Simulation summary

formula, space group, case, method, remark, result
LaY5Ta2O14, C2/m, -, DFT (PBEsol), -, hole mass (harmonic mean over directions) 1.954 m_e
SnTi3O8, P-4, -, DFT (PBEsol), doubtful, hole mass (harmonic mean over directions) 2.856 m_e
hexagonal InGaO₃, P6₃/mmc, "+1.6% (0001) biaxial strain, out-of-plane dimension fixed", DFT (PBE), -, "hole mass (harmonic mean over directions) 1.579 m_e; energy relative to the unstrained cell 6.653 meV/atom; mean in-plane stress, positive in tension 5.719 GPa"
rhombohedral HgMgSeTe, R3m, -, DFT (PBEsol), doubtful: the gap is so narrow that the bands may be inverted, hole mass (harmonic mean over directions) 0.079 m_e
WMo3S3Te5, Pm, -0.8% biaxial strain in the (001) plane, r2SCAN meta-GGA, -, hole mass (harmonic mean over directions) 2.113 m_e
CsPbIClBr, Pmmm, +1.5% shear strain between [010] and [100], DFT (PBE), -, hole mass (harmonic mean over directions) 0.185 m_e; energy relative to the unstrained cell 0.197 meV/atom; shear stress 0.092 GPa
cubic perovskite lead metastannate, Pm3̄m, -, PW91, doubtful, hole mass (harmonic mean over directions) 1.470 m_e
orthorhombic ScNbO₄ (scandium orthoniobate), Cmmm, -, mBJ, -, hole mass (harmonic mean over directions) 2.377 m_e
tetragonal LaLuAl₂O₆, I4̄2m, -, r2SCAN meta-GGA, -, hole mass (harmonic mean over directions) 1.114 m_e
orthorhombic GeZr₂SiO₈, Cmm2, fixed HfZr₂SiO₈ cell, PBE+U, -, hole mass (harmonic mean over directions) 2.299 m_e
rhombohedral Pb₂HfTiO₆, R3m, -, DFT (PBE), -, hole mass (harmonic mean over directions) 0.606 m_e
orthorhombic CsYCdSe₃, Cmcm, -, r2SCAN meta-GGA, -, hole mass (harmonic mean over directions) 0.522 m_e